First-principles data

We ran DFT-LDA on YScTa2N4O2 (space group Cm) (remark: doubtful: it includes the strain energy of another functional's geometry) and found that its ΔE$_{mix}$ vs. Ima2 YTaN$_2$O and Ima2 ScTaN$_2$O is 4.734 meV/atom.